We ran r2SCAN+rVV10 on AgSbTe [Pnma] and found that its mean atomic volume is 33 Å³/atom.